According to ωB97M-V/SMD//B3LYP-D4 with no outer waters, aqueous-phase [Bi(C6H6O7)(H2O)5]+ (distorted dodecahedral, singlet, ligand bound by 1 alcohol OH and 2 carboxyl O, protonated at carboxyl O and coordinated alcohol O; ligand, in any protonation state: citrate) has an intrinsic atomic orbital charge on Bi of 1.80 e, an intrinsic atomic orbital charge on the citrate ligand of -1.32 e, a mean intrinsic atomic orbital charge per water ligand of 0.11 e and an intrinsic atomic orbital charge on the most positive H of 0.436 e.